Within r2SCAN, AlCaPdSi₂ (I4̄m2, tetragonal) is found to have a position of the reflectivity dip of 740 nm and a R at the reflectance dip of 40 %.